Simulation summary

Within PBEsol (partly with r²SCAN force constants) + T-matrix, an In-on-Si substitution (In(Si)) in 4H-CSi (4H polytype, hexagonal (h) Si site, charge -1) (remark: not checked against measurements; the defect's scattering is probably a little low; a charged defect's resonance can depend on the cell's size; from a small supercell, whose images affect the defect strongly) is found to have a ν_res, lowest resonant scattering frequency of phonons, sharp or broad, from phase shifts of 4.3 THz.